Computed values

Compound & Space group & System & Method & Remark & Substitution energy E$_{sub}$ [eV] \\
\hline
ZrPtIn$_{5}$ & P4/mmm & point defect $\mathrm{Pd_{Pt}}$, site fraction 1/4 & LDA & doubtful: it includes the strain energy of another functional's geometry & 0.1 \\
SrPt$_{4}$Ga$_{2}$Al & R-3m & point defect $\mathrm{Ca_{Sr}}$, site fraction 1/4 & r²SCAN+SOC & doubtful: it includes the strain energy of another functional's geometry & 0.0 \\
CaGe$_{2}$O$_{5}$ & Pbam & point defect $\mathrm{Te_{Ge}}$ (6-fold site), site fraction 1/8 & PBEsol & - & 3.9 \\
Ca$_{2}$GaAl$_{2}$ & C2/m & point defect $\mathrm{Sn_{Ga}}$, site fraction 1/6 & HSE06 & - & 0.0 \\